First-principles data

When an Al atom (in CH3Al; bonded to C, and to 3 Ir of the surface) of reacted AlHMe2 (split into CH3Al (on Ir), H (on Ir) and CH3 (on Ir)) on bare Ir(111) surface (adsorption density 0.98 nm⁻²) is calculated with r2SCAN on r2SCAN+rVV10 geometries (remark: other products may be lower), the net Bader charge of the aluminum atom in the ground state is 2.11 e, the Al Bader charge (core-hole state, incl. hole charge) is 1.45 e and the number of electrons gained by the adsorbate on core-hole formation from Bader analysis, which overestimates the charge transfer is 1.51. We ran r²SCAN on an extra Al atom in amorphous TiB2 (relaxed from the largest voids, mean over sites) (remark: a learned potential made the glass) and found that its Al Bader charge in the transition state for the lowest-barrier migration hop is 1.53 e, its volume enclosed by the zero-flux surfaces around Al at the lowest-barrier hop's saddle point is 8.5 Å3, its magnetic moment of Al at the saddle point of the lowest-barrier hop is 0.0 μB and its distance from Al to its nearest atom at the easiest hop's saddle is 2.07 Å. When a surface Al atom (bonded to 8 Al, and to 2 O of the adsorbate; 0.2 Å above the adsorbate-free surface's top heavy atom) beside reacted O2 (split into 2 × O (on Al)) on bare Al(111) (coverage 0.91 per nm²) is calculated with r2SCAN on r2SCAN+rVV10 geometries (remark: other products may be lower), the net Bader charge of the aluminum atom in the ground state is 1.35 e and the Al Bader charge (core-hole state, incl. hole charge) is 0.51 e. When a surface Al atom (bonded to 5 O; 1.5 Å below the adsorbate-free surface's top heavy atom) beside intact adsorbed BCl3 on bare (0001) surface of α-Al$_2$O$_3$ (adsorption density 0.73 nm⁻²) is calculated with r2SCAN on r2SCAN+rVV10 geometries (remark: at best metastable, as a reacted form is lower; a bond of the surface opens), the net Bader charge of the aluminum atom in the ground state is 2.50 e and the Al Bader charge (core-hole state, incl. hole charge) is 2.96 e. When a surface Al atom (bonded to F and 3 N; 1.7 Å below the adsorbate-free surface's top heavy atom; one of 3 alike) beside reacted AlCl3 (split into AlCl2 (on Al and F) and Cl (on Al)) on AlN (0001) face with adsorbed fluorine (F/top-layer Al atomic ratio = 0.75) (adsorption density 1.00 nm⁻²) is calculated with r2SCAN on r2SCAN+rVV10 geometries (remark: the slab has an unscreened polarization field; other products may be lower), the net Bader charge of the aluminum atom in the ground state is 2.43 e, the Al Bader charge (core-hole state, incl. hole charge) is 2.77 e and the spread of the Al 2p3/2 initial-state shifts across like atoms (highest minus lowest) is 0.06 eV. When a surface Al atom (bonded to 6 Ru and 3 Al, and to 2 C of the adsorbate; 0.3 Å below the adsorbate-free surface's top heavy atom) beside intact adsorbed NiCp2 on bare RuAl(110) (coverage 1.00 per nm²) is calculated with r2SCAN on r2SCAN+rVV10 geometries (remark: partly dissociated, with a bond stretched by over 18%), the net Bader charge of the aluminum atom in the ground state is 2.12 e and the Al Bader charge (core-hole state, incl. hole charge) is 1.00 e. We ran r²SCAN on the Al$_\text{Hf}$-F$_\text{O}$ associate in monoclinic HZO in Pc, #7 (polar orthorhombic phase, Hf and Zr in alternate (001) planes, charge 0, on the O site with 2 Hf at 2.04 to 2.13 Å and 1 Zr at 2.17 Å, atom: Al with 5 O at 1.89 to 1.98 Å and 1 F at 1.99 Å, part of the defect) and found that its net Bader charge on Al in the ground state is 2.53 e. We ran r2SCAN on r2SCAN+rVV10 geometries on an Al atom (in C2H5Al; bonded to C, and to 2 O of the surface) of the adsorbed product of the step O-H* + O-AlEt2* → (O)2AlEt* + C2H6 (earlier: AlEt3 monomer binds at O-H and loses Et as C2H6) on amorphous SiO$_2$ surface with OH at an areal density of 4.1 nm⁻² (adsorption density 0.69 nm⁻²) (remark: one small patch, and a learned potential made the glass; the surface is metastable, as it has a lower form; the product may have lower forms) and found that its net Bader charge of the aluminum atom in the ground state is 2.36 e, its Al Bader charge (core-hole state, incl. hole charge) is 2.59 e and its number of electrons gained by the adsorbate on core-hole formation from Bader analysis, which overestimates the charge transfer is 0.33. When an Al atom (bonded to 2 C and Cl, and to N of the surface) of intact adsorbed AlMe2Cl on clean TiN(100) slab (adsorption density 0.86 nm⁻²) is calculated with r2SCAN on r2SCAN+rVV10 geometries, the net Bader charge of the aluminum atom in the ground state is 2.32 e, the Al Bader charge (core-hole state, incl. hole charge) is 2.37 e and the number of electrons gained by the adsorbate on core-hole formation from Bader analysis, which overestimates the charge transfer is 0.51. We ran r2SCAN on r2SCAN+rVV10 geometries on a surface Al atom (bonded to 6 Ni and 4 Al, and to F of the adsorbate; 0.1 Å above the adsorbate-free surface's top heavy atom) beside intact adsorbed TiF4 on bare NiAl(110) (coverage 1.08 per nm²) and found that its net Bader charge of the aluminum atom in the ground state is 1.77 e and its Al Bader charge (core-hole state, incl. hole charge) is 0.39 e. When one Al atom on free-standing monolayer 1H-WS2 with O in place of one S of the upper face (where it lands from above) is calculated with r2SCAN+rVV10, the Bader charge on the Al atom is 1.02 e and the shortest Al-O distance is 1.86 Å. We ran r²SCAN on Al diffusing by the vacancy mechanism in cubic zirconium nitride in Fm$\bar{3}$m, #225 (on the N sublattice, in a pair with one N vacancy) and found that its q$_{Bader}$(Al) at the transition state is -0.31 e, its μ(Al) at the transition state is 0.0 μB, its V$_{rel}$ (saddle point) is 20.3 Å3 and its nearest aluminum-nitrogen distance at the transition state is 1.87 Å.